Simulation summary

C16H11F3O in P-1 by r2SCAN+rVV10 shifted to the HSE06 gap => refractive index extrapolated to infinite wavelength 1.83, ε_inf 3.34, refractive index at a wavelength of 589 nm 1.92, static electronic birefringence 0.529, birefringence Δn at 589 nm 0.678, Abbe number 10
K2Ga3 in I4/mmm by r2SCAN shifted to the HSE06 gap => refractive index extrapolated to infinite wavelength 3.91, ε_inf 15.3, refractive index at a wavelength of 589 nm 5.03, static electronic birefringence 0.352, birefringence Δn at 589 nm 0.682, photon energy hν at the 1 per micron onset of direct absorption 0.97 eV
Li3CoFeO5 (lithium cobalt iron oxide) in C2/m by r2SCAN+U shifted to the HSE06 gap => refractive index extrapolated to infinite wavelength 2.40, ε_inf 5.75, refractive index at a wavelength of 589 nm 2.63, static electronic birefringence 0.415, birefringence Δn at 589 nm 0.870, photon energy hν at the 1 per micron onset of direct absorption 1.80 eV
TlMo3O8 in C2/m by r2SCAN+U shifted to the HSE06 gap => refractive index extrapolated to infinite wavelength 2.14, ε_inf 4.58, refractive index at a wavelength of 589 nm 2.34, static electronic birefringence 0.057, birefringence Δn at 589 nm 0.182, photon energy hν at the 1 per micron onset of direct absorption 2.48 eV
KTcF8 in P4/nmm by r2SCAN shifted to the HSE06 gap => refractive index extrapolated to infinite wavelength 1.83, ε_inf 3.34, refractive index at a wavelength of 589 nm 1.91, static electronic birefringence 0.054, birefringence Δn at 589 nm 0.050, photon energy hν at the 1 per micron onset of direct absorption 2.93 eV
Ba2Au2HgH6 in C2/m by r2SCAN shifted to the HSE06 gap => refractive index extrapolated to infinite wavelength 2.77, ε_inf 7.65, refractive index at a wavelength of 589 nm 3.53, static electronic birefringence 0.304, birefringence Δn at 589 nm 1.511, photon energy hν at the 1 per micron onset of direct absorption 1.48 eV
Ag1 Ga2 I1 Te3 in Cm by r2SCAN+rVV10 shifted to the HSE06 gap => refractive index extrapolated to infinite wavelength 2.76, ε_inf 7.61, refractive index at a wavelength of 589 nm 3.12, static electronic birefringence 0.033, birefringence Δn at 589 nm 0.331, photon energy hν at the 1 per micron onset of direct absorption 1.72 eV
RbCeMnSe3 in Cmcm by r2SCAN+rVV10 shifted to the HSE06 gap => refractive index extrapolated to infinite wavelength 2.11, ε_inf 4.44, refractive index at a wavelength of 589 nm 2.18, static electronic birefringence 0.143, birefringence Δn at 589 nm 0.171, Abbe number 19
KMoH2Cl8 in P-1 by r2SCAN+U+rVV10 shifted to the HSE06 gap => refractive index extrapolated to infinite wavelength 1.96, ε_inf 3.83, refractive index at a wavelength of 589 nm 2.33, static electronic birefringence 0.219, birefringence Δn at 589 nm 0.573, photon energy hν at the 1 per micron onset of direct absorption 2.08 eV
Al1 As1 Ba2 Se5 in Pnma by r2SCAN+rVV10 shifted to the HSE06 gap => refractive index extrapolated to infinite wavelength 2.44, ε_inf 5.98, refractive index at a wavelength of 589 nm 2.62, static electronic birefringence 0.063, birefringence Δn at 589 nm 0.091, Abbe number 10
Bi2 F2 O9 Rb2 Se3 in Cm by r2SCAN shifted to the HSE06 gap with spin–orbit coupling => refractive index extrapolated to infinite wavelength 1.93, ε_inf 3.74, refractive index at a wavelength of 589 nm 1.99, static electronic birefringence 0.093, birefringence Δn at 589 nm 0.104, Abbe number 22
Na3PaSn2Te6 (sodium protactinium tin telluride) in C2/m by r2SCAN+rVV10 shifted to the HSE06 gap => refractive index extrapolated to infinite wavelength 3.11, ε_inf 9.64, refractive index at a wavelength of 589 nm 3.68, static electronic birefringence 0.505, birefringence Δn at 589 nm 0.958, photon energy hν at the 1 per micron onset of direct absorption 1.72 eV
Pb2ZnTeO6 in C2/m by r2SCAN shifted to the HSE06 gap => refractive index extrapolated to infinite wavelength 2.25, ε_inf 5.07, refractive index at a wavelength of 589 nm 2.32, static electronic birefringence 0.013, birefringence Δn at 589 nm 0.016, Abbe number 26
CaSnCl4 (calcium tin chloride) in C2/m by r2SCAN+rVV10 shifted to the HSE06 gap => refractive index extrapolated to infinite wavelength 1.93, ε_inf 3.71, refractive index at a wavelength of 589 nm 1.99, static electronic birefringence 0.110, birefringence Δn at 589 nm 0.119, Abbe number 20
NaTlUF6 (sodium thallium uranium fluoride) in P-31c by r2SCAN+U shifted to the HSE06 gap => refractive index extrapolated to infinite wavelength 1.52, ε_inf 2.30, refractive index at a wavelength of 589 nm 1.53, static electronic birefringence 0.014, birefringence Δn at 589 nm 0.015, Abbe number 49
Y6PdBr10 (yttrium palladium bromide) in P-1 by r2SCAN+rVV10 shifted to the HSE06 gap => refractive index extrapolated to infinite wavelength 2.79, ε_inf 7.80, refractive index at a wavelength of 589 nm 2.10, static electronic birefringence 0.218, birefringence Δn at 589 nm 0.199, photon energy hν at the 1 per micron onset of direct absorption 0.86 eV